{"formula": "BiIn2S6Sb", "sg": "Pm, #6", "xc": "WC", "remark": "doubtful: it includes the strain energy of another functional's geometry", "ΔH_mix relative to BiInS3 (P21/m) and SbInS3 (P21/m) [meV atom⁻¹]": -0.446}